Computed values

Q: What does r²SCAN for the defects, against the other code's G0W0 band edges give for MgO₆PdPr₂ (P2₁/c)?
A: The p-type Fermi-level pinning energy relative to the G₀W₀ valence band maximum is 0.90 eV and the n-type doping limit below the G0W0 CBM is 1.29 eV.

Q: What does r²SCAN for the defects, against the other code's G0W0 band edges give for ordered In₁.₅Al₀.₅O₃ (R-3)?
A: The p-type Fermi-level pinning energy relative to the G₀W₀ valence band maximum is 1.42 eV and the n-type doping limit below the G0W0 CBM is -1.38 eV.

Task: estimate the r²SCAN for the defects, against the other code's G0W0 band edges result for SrBiSbO6 (P312).
Answer: p-type Fermi-level pinning energy relative to the G₀W₀ valence band maximum 2.09 eV and n-type doping limit below the G0W0 CBM -0.64 eV